First-principles data

* ScInN2 (space group P4/nmm): r²SCAN hole effective mass (harmonic mean over directions) 0.509 m0